Relaxed structures from a DFT study of Pt on Zr's site in HfZrO4 (P21)

They can include metastable forms and reference structures, such as a clean host or a free molecule. Learned potentials proposed many of the starting structures, and made any amorphous part.

A periodic cell (Hf16O64PtZr15), relaxed in r2SCAN with forces of up to 0.11 eV/Å left:
96
Lattice="-0.0046 0 10.5321 10.0993 0 5.2652 -0.0023 10.1551 5.266" pbc="T T T"
O 2.168 0.532 1.972
Pt 1.255 2.313 2.196
O 2.791 3.192 3.266
O 0.218 1.387 3.744
O 5.267 1.258 3.861
O 0.181 6.404 3.867
O 2.887 0.705 4.568
O 7.922 0.752 4.572
O 2.834 5.814 4.562
Hf 3.816 2.519 5.064
Hf 1.199 0.018 5.412
Hf 6.226 0.006 5.439
Hf 1.151 5.094 5.457
O 2.188 3.287 5.964
O 7.272 3.318 5.971
O 2.202 8.342 5.95
O 9.952 1.286 6.426
O 4.847 1.28 6.451
O 4.847 6.349 6.457
O 4.858 3.817 6.661
O 2.17 0.711 7.183
O 7.225 0.738 7.168
O 2.144 5.802 7.219
O 7.191 5.77 7.191
Zr 1.194 2.548 7.749
Zr 6.221 2.57 7.721
Zr 1.18 7.646 7.735
Zr 6.26 7.588 7.744
Zr 3.878 0.006 8.052
Zr 8.918 0.03 8.059
Zr 3.853 5.091 8.06
Zr 8.936 5.068 8.116
Zr 3.935 10.118 8.088
O 2.893 3.25 8.625
O 7.897 3.247 8.618
O 2.911 8.28 8.609
O 7.938 8.37 8.609
O 0.176 1.285 9.099
O 5.252 1.27 9.128
O 5.204 6.348 9.125
O 0.189 6.377 9.147
O 5.25 3.817 9.321
O 0.196 8.935 9.322
O 0.149 3.831 9.408
O 5.252 8.872 9.352
O 10.078 3.972 9.549
O 2.865 0.741 9.832
O 7.939 0.714 9.823
O 7.848 5.902 9.821
O 2.849 5.779 9.866
Hf 3.925 2.533 10.347
Hf 8.914 2.564 10.375
Hf 3.866 7.599 10.375
Hf 8.921 7.641 10.361
Hf 1.155 5.086 10.739
Hf 6.216 5.097 10.696
O 2.19 3.216 11.189
O 7.244 3.311 11.242
O 2.194 8.372 11.22
O 7.25 8.375 11.246
O 4.854 1.258 11.732
O 9.931 1.278 11.683
O 4.85 6.346 11.735
O 9.88 6.368 11.746
O 4.851 3.808 11.913
O 4.872 8.888 11.943
O 9.913 8.913 11.913
O 9.929 3.808 12.057
O 7.224 0.744 12.434
O 2.155 5.828 12.446
O 7.201 5.786 12.456
Zr 6.213 2.561 12.99
Zr 1.172 7.639 12.995
Zr 6.234 7.611 13.007
Zr 8.919 0.021 13.301
Zr 3.803 5.051 13.317
Zr 8.912 5.108 13.351
O 7.897 3.267 13.895
O 2.88 8.342 13.876
O 7.947 8.331 13.874
O 5.206 6.331 14.384
O 5.164 3.793 14.589
O 0.193 8.912 14.578
O 5.249 8.882 14.6
O 7.876 5.846 15.101
Hf 8.89 2.549 15.608
Hf 3.88 7.599 15.614
Hf 8.93 7.635 15.627
Hf 1.2 10.118 15.913
Hf 6.198 5.083 15.962
Hf 6.241 10.143 15.965
O 7.261 8.365 16.506
O 9.871 6.342 17.003
O 4.893 8.871 17.206
O 9.918 8.897 17.188
O 10.044 3.817 17.358

A periodic cell (Hf16O64PtZr15, charge +2, atomic moments summing to 1.8 μB), relaxed in r2SCAN with forces of up to 0.25 eV/Å left:
96
Lattice="-0.0046 0 10.5321 10.0993 0 5.2652 -0.0023 10.1551 5.266" pbc="T T T"
O 2.129 0.58 1.957
Pt 1.268 2.366 2.206
O 2.624 3.158 3.28
O 0.245 1.439 3.719
O 5.251 1.26 3.86
O 0.185 6.398 3.886
O 7.901 0.703 4.52
O 2.834 5.804 4.543
O 2.892 0.725 4.553
Hf 3.874 2.483 5.16
Hf 1.151 5.114 5.482
O 2.212 3.302 5.938
O 7.295 3.326 5.974
O 2.207 8.368 5.959
O 10.005 1.371 6.395
O 4.874 1.258 6.468
O 4.846 6.334 6.46
O 4.873 3.792 6.677
O 7.269 0.76 7.127
O 2.2 0.726 7.163
O 2.155 5.829 7.217
O 7.185 5.763 7.191
Zr 6.251 2.566 7.735
Zr 6.259 7.578 7.742
Zr 1.172 7.661 7.733
Zr 1.195 2.519 7.752
Zr 8.929 0.046 8.058
Zr 3.853 5.093 8.062
Zr 3.929 10.102 8.081
Zr 8.911 5.083 8.166
O 2.868 3.269 8.639
O 7.918 3.252 8.617
O 2.899 8.303 8.617
O 7.946 8.342 8.599
O 0.145 1.253 9.048
O 5.256 1.262 9.12
O 5.202 6.345 9.134
O 0.197 6.374 9.155
O 5.257 3.812 9.323
O 5.245 8.874 9.337
O 0.204 8.954 9.312
O 0.102 3.803 9.494
O 10.045 3.988 9.619
O 2.85 0.745 9.807
O 7.943 0.732 9.802
O 7.835 5.907 9.831
O 2.848 5.786 9.866
Hf 3.951 2.507 10.305
Hf 8.891 2.567 10.402
Hf 3.867 7.598 10.368
Hf 8.925 7.649 10.363
Hf 1.149 5.111 10.718
Hf 6.211 5.104 10.698
Hf 1.227 10.147 10.686
Hf 6.222 10.127 10.704
O 2.163 3.158 11.183
O 7.203 3.318 11.24
O 2.212 8.364 11.237
O 7.25 8.369 11.246
O 9.95 1.261 11.644
O 4.841 1.244 11.725
O 4.848 6.349 11.755
O 9.87 6.384 11.765
O 4.747 3.784 11.929
O 4.885 8.879 11.942
O 9.912 8.951 11.894
O 9.942 3.799 12.115
O 0.116 3.886 12.264
O 7.227 0.775 12.411
O 2.174 5.799 12.436
O 7.191 5.782 12.462
Zr 6.171 2.552 12.973
Zr 1.175 7.615 13.005
Zr 6.264 7.625 13.016
Zr 3.876 5.163 13.32
Zr 3.88 10.13 13.32
Zr 8.901 5.114 13.364
O 7.847 3.28 13.881
O 2.886 8.322 13.883
O 7.963 8.36 13.873
O 5.231 6.351 14.403
O 5.082 3.794 14.585
O 0.196 8.898 14.559
O 5.25 8.881 14.606
O 7.864 5.871 15.098
Hf 8.797 2.469 15.517
Hf 3.886 7.605 15.634
Hf 8.938 7.635 15.628
Hf 1.191 10.105 15.877
Hf 6.206 5.081 15.972
Hf 6.252 10.134 15.963
O 7.284 8.389 16.519
O 9.867 6.318 17.01
O 4.896 8.861 17.204
O 9.94 8.87 17.177
Zr 8.905 10.131 18.509

A periodic cell (Hf16O64PtZr15, charge +4, atomic moments summing to 1.8 μB), relaxed in r2SCAN with forces of up to 0.58 eV/Å left:
96
Lattice="-0.0046 0 10.5321 10.0993 0 5.2652 -0.0023 10.1551 5.266" pbc="T T T"
O 2.167 0.591 1.854
Pt 1.349 2.271 2.336
O 0.356 3.865 2.82
O 2.814 3.062 3.321
O 0.307 1.341 3.766
O 5.273 1.265 3.879
O 0.148 6.345 3.893
O 0.132 3.838 4.269
O 7.903 0.635 4.493
O 2.81 5.841 4.5
O 2.903 0.686 4.561
Hf 3.894 2.478 5.156
Hf 1.211 5.194 5.533
O 2.172 8.371 5.927
O 2.256 3.358 5.962
O 7.375 3.381 6.005
O 10.003 1.48 6.439
O 4.823 6.348 6.435
O 4.892 1.264 6.487
O 4.911 3.794 6.669
O 2.206 0.767 7.141
O 7.286 0.791 7.106
O 7.138 5.827 7.142
O 2.175 5.867 7.197
Zr 1.183 2.51 7.716
Zr 6.265 2.565 7.73
Zr 6.21 7.637 7.707
Zr 1.174 7.702 7.725
Zr 8.913 0.021 8.047
Zr 3.892 5.102 8.033
Zr 8.731 5.201 8.143
Zr 3.943 10.128 8.096
O 7.964 3.299 8.634
O 2.897 8.343 8.608
O 7.949 8.263 8.573
O 2.785 3.342 8.691
O 0.128 1.237 9.022
O 5.232 1.287 9.13
O 0.208 6.368 9.126
O 5.224 6.355 9.118
O 5.232 3.817 9.305
O 0.186 8.93 9.309
O 5.265 8.887 9.305
O 0.059 3.806 9.531
O 2.814 0.794 9.784
O 7.911 0.761 9.779
O 2.874 5.849 9.805
O 7.837 5.873 9.847
Hf 3.903 2.529 10.307
Hf 8.81 2.489 10.429
Hf 3.89 7.633 10.353
Hf 8.922 7.657 10.365
Hf 1.226 5.145 10.6
Hf 6.168 5.104 10.703
Hf 1.236 10.099 10.689
Hf 6.219 10.123 10.709
O 7.173 3.295 11.218
O 2.212 8.327 11.239
O 7.248 8.365 11.246
O 2.088 3.221 11.294
O 9.927 1.21 11.637
O 4.813 1.267 11.733
O 4.83 6.357 11.745
O 9.875 6.408 11.77
O 4.743 3.799 11.905
O 4.881 8.887 11.923
O 9.908 8.999 11.878
O 9.928 3.806 11.966
O 7.216 0.772 12.392
O 2.171 5.762 12.387
O 7.18 5.767 12.446
Zr 6.151 2.549 12.967
Zr 1.189 7.556 13.016
Zr 6.255 7.618 13.01
Zr 3.868 5.143 13.312
Zr 3.883 10.146 13.309
Zr 8.886 5.105 13.35
O 7.854 3.259 13.838
O 2.863 8.352 13.864
O 7.957 8.364 13.87
O 5.21 6.356 14.387
O 0.18 8.873 14.544
O 5.124 3.802 14.583
O 5.237 8.895 14.581
O 7.843 5.878 15.051
Hf 8.758 2.41 15.464
Hf 3.865 7.635 15.613
Hf 8.921 7.596 15.619
Hf 1.15 10.133 15.829
Hf 6.187 5.09 15.927
Hf 6.211 10.152 15.954
O 7.283 8.42 16.504
O 9.85 6.147 16.98
O 9.944 8.778 17.174
O 4.864 8.892 17.168
Zr 8.887 10.072 18.474

A periodic cell (Hf16O64PtZr15, charge -2), relaxed in r2SCAN with forces of up to 0.22 eV/Å left:
96
Lattice="-0.0046 0 10.5321 10.0993 0 5.2652 -0.0023 10.1551 5.266" pbc="T T T"
O 2.115 0.271 1.945
Pt 1.258 3.416 2.455
O 3.018 3.244 3.351
O 5.249 1.283 3.895
O 0.223 6.379 3.854
O 0.109 1.235 3.988
O 0.167 3.839 4.151
O 7.863 0.72 4.534
O 2.872 5.792 4.542
O 2.872 0.736 4.595
Hf 3.88 2.536 5.096
Hf 6.208 0.006 5.448
Hf 1.136 0.08 5.401
Hf 1.19 5.115 5.455
O 7.209 3.235 5.948
O 2.131 8.178 5.876
O 2.206 3.287 5.969
O 9.796 1.178 6.399
O 4.864 6.337 6.448
O 4.836 1.27 6.492
O 4.875 3.805 6.683
O 2.131 0.737 7.197
O 7.189 0.698 7.201
O 2.155 5.757 7.206
O 7.221 5.788 7.189
Zr 6.252 2.53 7.739
Zr 1.173 2.575 7.746
Zr 6.221 7.629 7.736
Zr 1.21 7.666 7.714
Zr 3.839 0.031 8.071
Zr 9.003 0.085 8.053
Zr 3.878 5.084 8.065
Zr 8.931 5.104 8.078
Zr 3.819 10.144 8.094
O 2.898 3.25 8.628
O 7.933 3.28 8.615
O 2.951 8.222 8.608
O 7.944 8.307 8.593
O 0.163 1.303 9.126
O 5.195 1.283 9.146
O 5.249 6.334 9.113
O 0.191 6.367 9.129
O 0.22 3.834 9.32
O 5.248 3.809 9.342
O 0.219 8.886 9.306
O 5.239 8.876 9.356
O 7.818 0.775 9.814
O 2.857 5.806 9.812
O 7.919 5.829 9.837
O 2.82 0.775 9.852
Hf 3.88 2.544 10.375
Hf 8.93 2.508 10.351
Hf 3.85 7.598 10.402
Hf 8.942 7.635 10.362
Hf 6.194 0.007 10.71
Hf 1.169 5.13 10.692
Hf 6.251 5.067 10.7
Hf 1.144 0.015 10.752
O 7.246 3.271 11.248
O 2.215 3.366 11.224
O 2.195 8.45 11.2
O 7.249 8.354 11.221
O 4.931 6.353 11.698
O 9.902 6.351 11.736
O 4.816 1.276 11.753
O 9.86 1.306 11.796
O 4.882 3.82 11.934
O 9.924 3.83 11.942
O 9.887 8.851 11.924
O 4.86 8.887 11.958
O 2.323 6.06 12.33
O 7.172 0.694 12.457
O 7.233 5.786 12.463
Zr 6.224 2.549 13.021
Zr 6.255 7.64 12.996
Zr 1.185 7.699 12.965
Zr 8.901 0.032 13.339
Zr 3.851 5.093 13.313
Zr 8.934 5.088 13.33
O 7.948 3.248 13.873
O 7.954 8.338 13.876
O 2.886 8.376 13.883
O 5.23 6.357 14.37
O 5.274 3.824 14.6
O 0.169 8.926 14.585
O 5.243 8.9 14.595
O 7.907 5.827 15.109
Hf 8.94 2.515 15.64
Hf 3.874 7.608 15.612
Hf 8.924 7.647 15.607
Hf 6.238 5.062 15.969
O 7.235 8.358 16.489
O 9.938 6.389 17.011
O 9.731 3.843 17.091
O 4.834 8.87 17.194
O 9.89 8.928 17.163

A periodic cell (Hf16O64PtZr15, charge -4), relaxed in r2SCAN with forces of up to 0.27 eV/Å left:
96
Lattice="-0.0046 0 10.5321 10.0993 0 5.2652 -0.0023 10.1551 5.266" pbc="T T T"
O 1.882 0.079 2.167
O 2.892 3.411 3.519
O 0.185 6.422 3.833
O 5.217 1.289 3.861
O 0.132 1.259 3.995
O 0.03 3.961 4.21
O 7.833 0.775 4.516
O 2.887 0.724 4.596
O 2.853 5.844 4.564
Hf 3.863 2.568 5.064
Hf 6.218 0.021 5.445
Hf 1.135 0.087 5.397
Hf 1.194 5.076 5.422
O 2.143 8.22 5.874
O 7.222 3.245 5.971
O 2.202 3.277 6.029
O 9.662 1.149 6.427
O 4.858 6.34 6.441
O 4.836 1.272 6.474
O 4.855 3.813 6.692
O 2.123 0.701 7.206
O 7.148 0.67 7.215
O 2.153 5.762 7.217
O 7.211 5.768 7.202
Zr 6.223 2.533 7.743
Zr 6.23 7.606 7.73
Zr 1.208 7.678 7.698
Zr 1.18 2.577 7.771
Zr 3.858 0.012 8.04
Zr 8.983 0.082 8.065
Zr 8.98 5.041 8.059
Zr 3.849 5.071 8.102
Zr 3.836 10.153 8.057
O 7.918 3.239 8.6
O 2.965 8.228 8.575
O 7.936 8.345 8.584
O 2.912 3.184 8.666
O 5.214 1.266 9.129
O 5.22 6.345 9.099
O 0.165 6.394 9.112
O 0.183 1.324 9.181
O 0.29 3.852 9.339
O 0.198 8.892 9.308
O 5.237 8.909 9.316
O 5.248 3.811 9.37
O 2.901 0.582 9.83
O 7.851 0.759 9.809
O 2.817 5.881 9.803
O 7.868 5.862 9.822
Hf 8.976 2.55 10.343
Hf 8.923 7.619 10.344
Hf 3.848 2.448 10.425
Hf 3.857 7.617 10.358
Hf 6.246 5.048 10.71
Hf 1.14 0.029 10.773
Hf 1.138 5.173 10.758
O 2.177 8.411 11.183
O 7.224 8.357 11.197
O 7.314 3.294 11.262
O 2.534 3.795 11.335
O 4.959 1.228 11.718
O 4.886 6.334 11.666
O 9.917 6.337 11.705
O 9.884 1.332 11.812
O 9.852 8.825 11.902
O 4.85 8.872 11.922
O 5.002 3.786 12.02
O 9.95 3.828 12.004
Pt 2.072 2.055 12.283
O 7.233 0.682 12.435
O 7.247 5.81 12.458
O 2.148 5.998 12.461
Zr 6.296 2.531 13.044
Zr 6.225 7.613 12.984
Zr 1.15 7.736 12.982
Zr 3.752 5.003 13.27
Zr 8.95 5.102 13.324
Zr 8.92 0.066 13.363
O 2.903 8.331 13.833
O 8.004 3.27 13.904
O 7.925 8.337 13.862
O 5.207 6.331 14.345
O 5.316 3.797 14.626
O 5.258 8.878 14.566
O 0.165 8.953 14.578
O 7.897 5.83 15.105
Hf 3.868 7.599 15.58
Hf 8.915 7.655 15.595
Hf 8.991 2.597 15.705
Hf 6.233 10.134 15.942
Hf 6.225 5.068 15.97
O 7.223 8.326 16.481
O 9.887 6.462 17.009
O 9.819 3.939 17.062
O 4.837 8.865 17.181
O 9.872 8.975 17.152

A periodic cell (Hf16O64PtZr15, charge -3, atomic moments summing to 0.9 μB), relaxed in r2SCAN with forces of up to 0.13 eV/Å left:
96
Lattice="-0.0046 0 10.5321 10.0993 0 5.2652 -0.0023 10.1551 5.266" pbc="T T T"
O 1.924 0.083 2.1
O 2.918 3.358 3.421
O 0.19 6.413 3.838
O 5.237 1.287 3.87
O 0.145 1.261 3.986
O 0.038 3.954 4.202
O 7.861 0.761 4.533
O 2.89 0.718 4.597
O 2.865 5.804 4.553
Hf 3.879 2.56 5.079
Hf 6.226 0.018 5.445
Hf 1.137 0.082 5.404
Hf 1.178 5.087 5.421
O 2.126 8.199 5.863
O 7.219 3.244 5.963
O 2.207 3.276 5.992
O 9.793 1.178 6.408
O 4.858 6.331 6.443
O 4.841 1.272 6.472
O 4.86 3.806 6.696
O 2.133 0.708 7.211
O 7.188 0.69 7.197
O 2.15 5.764 7.212
O 7.213 5.765 7.201
Zr 6.229 2.533 7.745
Zr 6.233 7.596 7.729
Zr 1.2 7.673 7.701
Zr 1.186 2.579 7.76
Zr 3.852 0.017 8.062
Zr 9 0.091 8.063
Zr 8.986 5.033 8.053
Zr 3.845 5.077 8.098
Zr 3.861 10.131 8.074
O 7.921 3.238 8.598
O 2.958 8.223 8.581
O 7.927 8.345 8.585
O 2.913 3.2 8.659
O 5.203 1.268 9.131
O 5.223 6.343 9.11
O 0.165 6.389 9.114
O 0.188 1.309 9.16
O 0.279 3.84 9.331
O 0.203 8.897 9.303
O 5.234 8.905 9.326
O 5.247 3.808 9.375
O 7.855 0.757 9.807
O 2.822 5.865 9.81
O 7.871 5.855 9.818
O 2.845 0.681 9.888
Hf 8.975 2.552 10.342
Hf 8.903 7.606 10.343
Hf 3.867 2.501 10.436
Hf 3.85 7.612 10.363
Hf 6.248 5.057 10.708
Hf 1.124 5.168 10.749
O 7.21 8.348 11.199
O 2.177 8.409 11.192
O 7.307 3.298 11.261
O 2.486 3.745 11.32
O 4.929 1.232 11.724
O 4.872 6.333 11.686
O 9.903 6.339 11.713
O 9.885 1.329 11.803
O 9.838 8.831 11.896
O 4.847 8.884 11.943
O 4.98 3.791 12.004
O 9.953 3.83 11.996
O 7.218 0.694 12.439
Pt 2.085 2.099 12.493
O 7.237 5.812 12.457
O 2.158 5.989 12.452
Zr 6.285 2.542 13.039
Zr 6.233 7.628 12.994
Zr 1.147 7.721 12.973
Zr 8.907 0.064 13.346
Zr 3.788 5.058 13.263
Zr 8.942 5.101 13.323
O 7.99 3.267 13.901
O 2.88 8.359 13.863
O 7.927 8.355 13.863
O 5.207 6.344 14.347
O 5.288 3.811 14.624
O 0.149 8.931 14.569
O 5.24 8.884 14.583
O 7.893 5.836 15.1
Hf 3.869 7.586 15.595
Hf 8.912 7.658 15.594
Hf 8.985 2.592 15.69
Hf 6.229 10.14 15.945
Hf 6.231 5.064 15.974
Hf 1.103 10.117 15.974
O 7.223 8.334 16.482
O 9.887 6.458 17.008
O 9.813 3.933 17.051
O 4.836 8.857 17.185
O 9.875 8.97 17.153

A periodic cell (Hf16O64PtZr15, charge -1, atomic moments summing to 0.9 μB), relaxed in r2SCAN with forces of up to 0.12 eV/Å left:
96
Lattice="-0.0046 0 10.5321 10.0993 0 5.2652 -0.0023 10.1551 5.266" pbc="T T T"
O 2.123 0.229 1.966
Pt 1.358 2.295 2.331
O 2.878 3.186 3.332
O 5.281 1.275 3.892
O 0.275 1.36 3.854
O 0.188 6.409 3.859
O 0.036 3.956 4.199
O 2.906 0.692 4.588
O 7.938 0.73 4.597
O 2.853 5.788 4.562
Hf 3.852 2.53 5.094
Hf 1.187 0.045 5.431
Hf 1.152 5.111 5.439
Hf 6.239 0.011 5.451
O 7.176 3.235 5.928
O 2.14 8.231 5.877
O 2.182 3.282 5.967
O 4.847 1.267 6.486
O 9.982 1.333 6.492
O 4.853 6.34 6.453
O 4.837 3.815 6.674
O 2.161 0.711 7.203
O 7.226 0.712 7.195
O 2.131 5.78 7.22
O 7.199 5.761 7.182
Zr 1.18 2.577 7.739
Zr 6.22 2.56 7.725
Zr 6.253 7.588 7.733
Zr 1.193 7.681 7.705
Zr 3.876 0.01 8.072
Zr 8.958 0.067 8.07
Zr 3.839 5.092 8.075
Zr 8.957 5.062 8.065
Zr 3.922 10.107 8.108
O 2.9 3.231 8.634
O 7.919 3.235 8.598
O 2.946 8.207 8.599
O 7.936 8.362 8.593
O 0.177 1.305 9.137
O 5.217 6.344 9.124
O 0.185 6.396 9.135
O 5.247 1.272 9.156
O 0.22 3.837 9.295
O 5.247 3.813 9.335
O 0.209 8.942 9.314
O 5.251 8.879 9.351
O 7.948 0.727 9.84
O 7.859 5.879 9.811
O 2.854 0.743 9.864
O 2.851 5.761 9.874
Hf 8.914 7.639 10.346
Hf 3.888 2.547 10.376
Hf 8.935 2.584 10.367
Hf 3.865 7.59 10.38
Hf 6.234 0.003 10.706
Hf 1.118 5.089 10.738
Hf 6.226 5.091 10.693
O 7.249 3.299 11.238
O 7.226 8.347 11.223
O 2.195 8.374 11.213
O 2.187 3.268 11.263
O 9.911 1.308 11.729
O 4.853 6.338 11.731
O 9.881 6.379 11.736
O 4.826 1.258 11.761
O 4.868 3.804 11.928
O 9.865 8.921 11.891
O 9.91 3.832 11.983
O 4.87 8.887 11.951
O 7.202 0.736 12.453
O 2.136 5.817 12.457
O 7.207 5.791 12.452
Zr 6.222 2.564 13.01
Zr 6.241 7.623 13.007
Zr 1.166 7.666 12.986
Zr 8.915 0.045 13.329
Zr 3.808 5.05 13.315
Zr 8.929 5.127 13.333
O 7.921 3.284 13.893
O 2.898 8.335 13.861
O 7.953 8.352 13.863
O 5.208 6.338 14.374
O 5.192 3.811 14.593
O 0.187 8.921 14.564
O 5.253 8.889 14.605
O 7.885 5.854 15.098
Hf 8.932 2.599 15.626
Hf 3.88 7.589 15.608
Hf 8.934 7.659 15.614
Hf 1.167 10.135 15.935
Hf 6.213 5.068 15.959
O 7.254 8.369 16.498
O 9.72 3.943 17.035
O 9.909 6.43 17.006
O 4.877 8.866 17.198
O 9.914 8.944 17.181

A periodic cell (Hf16O64PtZr15, charge +1, atomic moments summing to 0.9 μB), relaxed in r2SCAN with forces of up to 0.16 eV/Å left:
96
Lattice="-0.0046 0 10.5321 10.0993 0 5.2652 -0.0023 10.1551 5.266" pbc="T T T"
O 2.155 0.591 1.96
Pt 1.258 2.347 2.221
O 2.678 3.19 3.262
O 0.225 1.397 3.751
O 5.26 1.262 3.866
O 0.183 6.401 3.875
O 2.835 5.795 4.544
O 2.889 0.72 4.554
O 7.925 0.739 4.562
Hf 3.845 2.499 5.132
Hf 1.207 0.013 5.413
Hf 1.149 5.107 5.462
O 2.199 3.298 5.953
O 7.272 3.312 5.97
O 2.211 8.364 5.961
O 9.983 1.309 6.422
O 4.859 1.27 6.461
O 4.848 6.337 6.453
O 4.863 3.801 6.673
O 2.186 0.722 7.17
O 7.242 0.742 7.159
O 2.151 5.816 7.213
O 7.188 5.761 7.187
Zr 1.189 2.542 7.75
Zr 6.236 2.565 7.735
Zr 6.263 7.581 7.738
Zr 1.176 7.65 7.736
Zr 8.924 0.031 8.062
Zr 3.853 5.092 8.061
Zr 8.925 5.076 8.135
Zr 3.942 10.113 8.085
O 2.88 3.258 8.632
O 7.904 3.252 8.624
O 2.903 8.304 8.613
O 7.94 8.357 8.606
O 0.17 1.273 9.085
O 5.252 1.264 9.127
O 5.206 6.349 9.128
O 0.19 6.374 9.148
O 5.248 3.813 9.327
O 0.199 8.938 9.32
O 5.251 8.879 9.342
O 0.136 3.823 9.415
O 10.084 3.969 9.551
O 2.86 0.737 9.823
O 7.941 0.72 9.82
O 7.848 5.896 9.825
O 2.849 5.792 9.86
Hf 3.924 2.522 10.337
Hf 8.911 2.566 10.387
Hf 3.868 7.607 10.37
Hf 8.923 7.643 10.36
Hf 1.165 5.086 10.721
Hf 6.216 5.094 10.696
Hf 6.233 10.15 10.705
O 2.188 3.212 11.194
O 7.231 3.309 11.242
O 2.202 8.374 11.226
O 7.251 8.373 11.243
O 4.847 1.252 11.734
O 9.934 1.27 11.679
O 4.847 6.348 11.741
O 9.876 6.376 11.753
O 4.823 3.8 11.927
O 4.879 8.886 11.941
O 9.916 8.926 11.904
O 9.929 3.808 12.056
O 7.219 0.746 12.434
O 2.16 5.815 12.438
O 7.195 5.785 12.456
Zr 6.204 2.555 12.986
Zr 1.178 7.624 12.993
Zr 6.251 7.622 13.008
Zr 8.916 0.005 13.282
Zr 3.85 5.117 13.296
Zr 3.875 10.147 13.322
Zr 8.907 5.109 13.353
O 7.878 3.273 13.896
O 2.883 8.328 13.881
O 7.956 8.338 13.875
O 5.218 6.341 14.386
O 5.105 3.791 14.586
O 0.194 8.904 14.566
O 5.248 8.879 14.604
O 7.87 5.85 15.099
Hf 8.87 2.528 15.586
Hf 3.883 7.6 15.624
Hf 8.933 7.629 15.628
Hf 1.19 10.112 15.89
Hf 6.201 5.073 15.963
Hf 6.245 10.141 15.964
O 7.269 8.37 16.507
O 9.87 6.315 17.004
O 4.894 8.864 17.203
O 9.926 8.881 17.182
O 10.072 3.804 17.388

A periodic cell (Hf16O64PtZr15, charge +3, atomic moments summing to 0.9 μB), relaxed in r2SCAN with forces of up to 0.48 eV/Å left:
96
Lattice="-0.0046 0 10.5321 10.0993 0 5.2652 -0.0023 10.1551 5.266" pbc="T T T"
O 2.164 0.589 1.859
Pt 1.353 2.279 2.348
O 0.354 3.859 2.819
O 2.873 3.075 3.289
O 0.276 1.328 3.786
O 5.27 1.262 3.876
O 0.152 6.351 3.89
O 0.114 3.845 4.274
O 7.899 0.64 4.496
O 2.813 5.831 4.507
O 2.895 0.692 4.561
Hf 3.866 2.495 5.137
Hf 1.216 5.184 5.532
O 2.172 8.367 5.924
O 2.244 3.355 5.975
O 7.374 3.381 6.003
O 9.988 1.472 6.448
O 4.824 6.351 6.431
O 4.879 1.27 6.479
O 4.91 3.799 6.669
O 2.196 0.766 7.141
O 7.276 0.786 7.111
O 7.141 5.827 7.145
O 2.175 5.867 7.197
Zr 1.19 2.516 7.717
Zr 6.255 2.563 7.733
Zr 6.208 7.639 7.704
Zr 1.174 7.701 7.726
Zr 8.919 0.028 8.046
Zr 3.892 5.103 8.034
Zr 8.737 5.195 8.144
Zr 3.928 10.138 8.091
O 7.952 3.296 8.629
O 2.899 8.34 8.605
O 7.948 8.266 8.573
O 2.789 3.346 8.683
O 0.131 1.243 9.032
O 5.229 1.286 9.127
O 0.21 6.362 9.126
O 5.227 6.356 9.113
O 5.223 3.815 9.309
O 0.186 8.921 9.31
O 5.26 8.89 9.305
O 0.054 3.814 9.535
O 2.819 0.786 9.779
O 7.902 0.752 9.781
O 2.878 5.849 9.806
O 7.844 5.874 9.845
Hf 3.874 2.539 10.327
Hf 8.824 2.476 10.418
Hf 3.887 7.632 10.355
Hf 8.926 7.658 10.366
Hf 1.251 5.124 10.624
Hf 6.174 5.094 10.704
Hf 1.222 10.112 10.682
Hf 6.209 10.128 10.71
O 7.195 3.289 11.215
O 2.209 8.341 11.23
O 7.247 8.367 11.241
O 2.123 3.251 11.28
O 9.915 1.208 11.657
O 4.811 1.271 11.731
O 4.837 6.354 11.734
O 9.88 6.404 11.768
O 4.802 3.811 11.901
O 4.879 8.887 11.922
O 9.906 8.993 11.881
O 9.929 3.805 11.974
O 7.211 0.758 12.395
O 2.175 5.794 12.397
O 7.19 5.769 12.444
Zr 6.158 2.547 12.966
Zr 1.192 7.561 13.01
Zr 6.253 7.611 13.006
Zr 3.852 5.108 13.296
Zr 3.878 10.154 13.309
Zr 8.894 5.101 13.354
O 7.86 3.253 13.838
O 2.863 8.354 13.862
O 7.956 8.355 13.867
O 5.2 6.345 14.374
O 5.144 3.799 14.59
O 0.18 8.883 14.551
O 5.235 8.891 14.579
O 7.841 5.875 15.051
Hf 8.766 2.412 15.475
Hf 3.859 7.629 15.603
Hf 8.922 7.591 15.615
Hf 1.154 10.148 15.845
Hf 6.185 5.091 15.925
Hf 6.203 10.152 15.95
O 7.277 8.411 16.499
O 9.851 6.14 16.979
O 9.937 8.78 17.173
O 4.859 8.894 17.167
Zr 8.89 10.077 18.483
